First-principles data

Q: What does DFT (PBEsol) give for CuRu9Fe2 (space group P4/mmm, no. 123) (-1.5% (001) biaxial strain)?
A: The ε⊥ (normal to the (001) plane) is 1.461 %.

Task: estimate the HSE06 hybrid DFT result for Pb4MgSSe4 (space group I4/m, no. 87) (+1% (001) biaxial strain).
Answer: ε⊥ (normal to the (001) plane) -0.229 %

Q: What does r2SCAN meta-GGA give for Al2CuNi (space group P4/mmm, no. 123) (+1% (001) biaxial strain)?
A: The ε⊥ (normal to the (001) plane) is -1.202 %.

Q: What does r2SCAN meta-GGA give for CdPb2SSe2 (space group I4mm, no. 107) (-1.6% (001) biaxial strain)?
A: The ε⊥ (normal to the (001) plane) is 0.644 %.

Task: estimate the r2SCAN meta-GGA result for Al5Ni3 (space group C2/m, no. 12) (+3% (001) biaxial strain).
Answer: ε⊥ (normal to the (001) plane) -2.127 %

Q: What does DFT (PBEsol) give for InPt6Co (space group P4/mmm, no. 123) (-0.5% (001) biaxial strain) (remark: not the ground state)?
A: The ε⊥ (normal to the (001) plane) is 0.647 %.

Q: What does DFT (PBEsol) give for NpSi3 (space group P4/mmm, no. 123) (+2.4% (001) biaxial strain)?
A: The ε⊥ (normal to the (001) plane) is -1.078 %.

Task: estimate the r2SCAN meta-GGA result for VTiO4 (space group I-4m2, no. 119) (-0.75% (001) biaxial strain).
Answer: ε⊥ (normal to the (001) plane) 1.265 %

Q: What does HSE06 hybrid DFT give for Tl2SeCl4Br2 (space group I4/mmm) (+1.5% biaxial strain in the (001) plane)?
A: The ε⊥ (normal to the (001) plane) is -1.254 %.

Q: What does r2SCAN meta-GGA give for Ru3WNbV (space group P4mm, no. 99) (-0.8% (001) biaxial strain)?
A: The ε⊥ (normal to the (001) plane) is 0.921 %.

Q: What does DFT (PBEsol) give for NiMnCoFe3 (space group P4mm, no. 99) (-1.6% (001) biaxial strain)?
A: The ε⊥ (normal to the (001) plane) is 2.924 %.

Task: estimate the r2SCAN meta-GGA result for CuCoRuTi3 (space group I4/mmm, no. 139) (+1.5% (001) biaxial strain).
Answer: ε⊥ (normal to the (001) plane) -1.742 %

Q: What does r2SCAN meta-GGA give for Zr3Mg5 (space group I4/mmm, no. 139) (-3% (001) biaxial strain)?
A: The ε⊥ (normal to the (001) plane) is 3.580 %.

Task: estimate the r2SCAN meta-GGA result for Rh4CuAl5 (space group P4/mmm) (-2.4% biaxial strain in the (001) plane).
Answer: ε⊥ (normal to the (001) plane) 2.415 %

Q: What does HSE06 hybrid DFT give for AlYO2S (space group P4mm, no. 99) (-3.6% (001) biaxial strain)?
A: The ε⊥ (normal to the (001) plane) is 2.514 %.

Q: What does HSE06 hybrid DFT give for Ga2Al2ScN5 (space group I-4m2, no. 119) (-1% (001) biaxial strain)?
A: The ε⊥ (normal to the (001) plane) is 1.078 %.

Task: estimate the DFT (PBEsol) result for Al3Cu6NbTi2 (space group P4/mmm, no. 123) (-1.5% (001) biaxial strain).
Answer: ε⊥ (normal to the (001) plane) 1.973 %

Task: estimate the DFT (PBEsol) result for FePd6Sb (space group P4/mmm) (-1.5% biaxial strain in the (001) plane).
Answer: ε⊥ (normal to the (001) plane) 1.964 %

Task: estimate the r2SCAN meta-GGA result for Cu2Ni5Ti (space group I4/mmm, no. 139) (+1.6% (001) biaxial strain).
Answer: ε⊥ (normal to the (001) plane) -2.370 %

Q: What does r2SCAN meta-GGA give for Zn3Au5 (space group P4/mmm, no. 123) (+1.5% (001) biaxial strain)?
A: The ε⊥ (normal to the (001) plane) is -1.942 %.

Q: What does r2SCAN meta-GGA give for Ag2Au4Y (space group I4/mmm, no. 139) (-1% (001) biaxial strain)?
A: The ε⊥ (normal to the (001) plane) is 1.033 %.

Task: estimate the DFT (PBEsol) result for CoRuSi (space group P4/nmm, no. 129) (+1.5% (001) biaxial strain).
Answer: ε⊥ (normal to the (001) plane) -1.109 %

Q: What does HSE06 hybrid DFT give for Zn3Cd2Se5 (space group I-4m2, no. 119) (+2.4% (001) biaxial strain)?
A: The ε⊥ (normal to the (001) plane) is -2.997 %.

Q: What does r2SCAN meta-GGA give for Ga4InHgSe8 (space group P-42m, no. 111) (-1% (001) biaxial strain)?
A: The ε⊥ (normal to the (001) plane) is 2.799 %.

Task: estimate the r2SCAN meta-GGA result for Al3Ni2Ru4Ti2Si (space group I4mm, no. 107) (-2% (001) biaxial strain).
Answer: ε⊥ (normal to the (001) plane) 1.322 %

Task: estimate the HSE06 hybrid DFT result for Sn3Ge3Se5Te (space group P4mm) (-1.6% biaxial strain in the (001) plane).
Answer: ε⊥ (normal to the (001) plane) 0.366 %

Task: estimate the HSE06 hybrid DFT result for AlInIr2Ti2Mg2 (space group P-4m2, no. 115) (+0.5% (001) biaxial strain).
Answer: ε⊥ (normal to the (001) plane) -0.678 %

Q: What does r2SCAN meta-GGA give for PtS (space group P42/mmc) (+0.75% biaxial strain in the (001) plane)?
A: The ε⊥ (normal to the (001) plane) is -0.589 %.

Task: estimate the r2SCAN meta-GGA result for Cu2RhIrMo4 (space group P4/mmm, no. 123) (-4.5% (001) biaxial strain).
Answer: ε⊥ (normal to the (001) plane) 4.388 %

Task: estimate the r2SCAN meta-GGA result for Ti2CuAl2 (space group I4mm) (-1% biaxial strain in the (001) plane).
Answer: ε⊥ (normal to the (001) plane) 1.241 %

Task: estimate the r2SCAN meta-GGA result for stannite-type SnHgCu2S4 (-3% (001) biaxial strain).
Answer: ε⊥ (normal to the (001) plane) 4.023 %

Task: estimate the HSE06 hybrid DFT result for Pb4CdTe5 (space group I4/mmm) (-1% biaxial strain in the (001) plane).
Answer: ε⊥ (normal to the (001) plane) 0.184 %